DFT results

| compound | symmetry | system | functional | remark | result |
|---|---|---|---|---|---|
| TaNbC2 | Imm2 | - | PBE | - | density of states within about 0.4 eV of the Fermi level 0.725 states/eV per atom |
| NaPb3 | P4/mmm | - | PBEsol | - | density of states within about 0.4 eV of the Fermi level 0.419 states/eV per atom; elastic constant C44 13.75 GPa; highest zone-centre vibration of the computed cell 146.6 cm⁻¹; Poisson's ratio (Hill average) 0.396; longitudinal speed of sound in a polycrystal 2.306 km/s; transverse speed of sound in a polycrystal 0.959 km/s |
| orthorhombic TaNb$_7$N$_8$ | Pmm2, orthorhombic | uniaxially strained by +4.5% along [010] | PW91 | - | density of states within about 0.4 eV of the Fermi level 0.188 states/eV per atom |
| δ-molybdenum mononitride | P6$_3$mc, hexagonal | - | revPBE | - | density of states within about 0.4 eV of the Fermi level 0.400 states/eV per atom |
| rhombohedral WNb$_2$Mo$_3$Co$_7$ | R3m, rhombohedral | - | PBEsol | - | density of states within about 0.4 eV of the Fermi level 1.182 states/eV per atom; spin polarisation near the Fermi level -5.67 %; largest spin moment on one atom 0.930 μB |
| tetragonal barium iron tantalate | P4/mmm, tetragonal | nonmagnetic calculation | r2SCAN | doubtful | density of states within about 0.4 eV of the Fermi level 0.397 states/eV per atom |
| monoclinic Re$_2$WTaTe$_8$ | Pm, monoclinic | - | r2SCAN+rVV10 | - | density of states within about 0.4 eV of the Fermi level 0.382 states/eV per atom |
| monoclinic Re$_2$WTiTe$_8$ | Pm, monoclinic | external pressure of 1.5 GPa | PBE+D3(BJ) | - | density of states within about 0.4 eV of the Fermi level 0.441 states/eV per atom |